Computed values

[DFT (PBEsol)] wurtzite GaN, (10-10) face, 11.0-Å-thick slab: valence band maximum below the vacuum level = 5.74 eV [expt.: GaN (P63mc): ionisation energy = 7.5 eV (p-type; sum of electron affinity and band gap)]
[DFT (PBE)] rhombohedral InBNP [R3m]: formation energy = -0.15 eV per atom
[DFT-LDA] cubic LiCd [Fd-3m], Mn at the Li position (MnLi), 1 in every 16 substituted: substitution energy = 2.00 eV
[DFT-LDA] orthorhombic GeSiO4 [Cmmm], N at the O position (NO) (next to 1 Ge and 2 Si), biaxial ε∥ = +1% on (001) ≡ {001}_tet, 6.25% N: total spin moment ms of the cell = 0.999 μB, largest on-site spin moment = 0.531 μB
[RPBE] hexagonal Y2O3 [P-3m1], (11-20) face, 5.5-Å-thick slab: valence band maximum below the vacuum level = 3.53 eV
[DFT-LDA] NiCu3 [R-3m], (11-20) surface, 6.2 Å film: mean density of states in a window of roughly ±0.2 eV centred on EF = 0.624 states/eV per atom
[r2SCAN meta-GGA] PtCu3 [Pm-3m]: mean atomic volume = 12.5 Å³/atom
[DFT-LDA] rhombohedral MgGeTi2O6 [R3]: orientationally averaged effective hole mass (harmonic average) = 5.939 mₑ, GH = 53.04 GPa, Hill Young's modulus EH = 143.7 GPa, maximum phonon frequency at Γ (simulation cell) = 704.3 cm-1